{"formula": "monoclinic Y3PtSn3", "sg": "#12", "xc": "DFT-r2SCAN", "resistivity times mean free path along worst axis [×10⁻¹⁶ Ω m²]": 44.3}
{"formula": "orthorhombic Cu5Zn7Ga", "sg": "#44", "xc": "DFT-r2SCAN", "resistivity times mean free path along worst axis [×10⁻¹⁶ Ω m²]": 21.7}
{"formula": "CoNi2Pd6", "sg": "Fmmm", "xc": "DFT-r2SCAN", "resistivity times mean free path along worst axis [×10⁻¹⁶ Ω m²]": 9.48, "spin polarisation of current [%]": 32}
{"formula": "tetragonal Ba4In2P", "sg": "#139", "xc": "DFT-r2SCAN", "resistivity times mean free path along worst axis [×10⁻¹⁶ Ω m²]": 90.1, "spin polarisation of current [%]": 5}
{"formula": "monoclinic La2Cu7Al3", "sg": "#10", "xc": "DFT-r2SCAN", "resistivity times mean free path along worst axis [×10⁻¹⁶ Ω m²]": 16.9}
{"formula": "tetragonal SrCoZn2Ga", "sg": "#123", "xc": "DFT-r2SCAN", "resistivity times mean free path along worst axis [×10⁻¹⁶ Ω m²]": 44.7}
{"formula": "tetragonal MnRh2O6", "sg": "#136", "xc": "r2SCAN+U", "resistivity times mean free path along worst axis [×10⁻¹⁶ Ω m²]": 117, "spin polarisation of current [%]": 54}
{"formula": "rhombohedral AgIn4SnS8", "sg": "#160", "xc": "DFT-r2SCAN", "resistivity times mean free path along worst axis [×10⁻¹⁶ Ω m²]": 72.0}
{"formula": "tetragonal Ca4ScAg5", "sg": "#123", "xc": "DFT-r2SCAN", "resistivity times mean free path along worst axis [×10⁻¹⁶ Ω m²]": 13.3}
{"formula": "orthorhombic MgZrPt", "sg": "#62", "xc": "DFT-r2SCAN", "resistivity times mean free path along worst axis [×10⁻¹⁶ Ω m²]": 22.0}
{"formula": "tetragonal LaPd4Bi4", "sg": "#87", "xc": "r2SCAN+rVV10", "resistivity times mean free path along worst axis [×10⁻¹⁶ Ω m²]": 28.3}
{"formula": "La6Sn2TeSe3", "sg": "C2/m", "xc": "r2SCAN+rVV10", "resistivity times mean free path along worst axis [×10⁻¹⁶ Ω m²]": 33.0}
{"formula": "orthorhombic NbMo2", "sg": "#69", "xc": "DFT-r2SCAN", "resistivity times mean free path along worst axis [×10⁻¹⁶ Ω m²]": 8.11}
{"formula": "monoclinic Pd2AgGa8", "sg": "#12", "xc": "DFT-r2SCAN", "resistivity times mean free path along worst axis [×10⁻¹⁶ Ω m²]": 25.9}
{"formula": "Zr4SiTe2", "sg": "I4/mcm", "xc": "DFT-r2SCAN", "resistivity times mean free path along worst axis [×10⁻¹⁶ Ω m²]": 52.7}
{"formula": "hexagonal La3CuAl3Sn2", "sg": "#189", "xc": "DFT-r2SCAN", "resistivity times mean free path along worst axis [×10⁻¹⁶ Ω m²]": 31.5}